Simulation summary

crystal, functional, work of separation [J/m^2], closest atomic contact across the interface [Å], interface dipole (ID) [eV]
La2O3(0001) [P-3m1] deposited on AlInP2(100) [P-4m2] [zincblende (110)], r²SCAN+rVV10, 1.60, 1.75, -2.08
NiBr2(0001) [R-3m] deposited on CdZnTe2(112) [P-4m2] [zincblende (110)], r²SCAN+rVV10, 0.17, 3.81, -0.03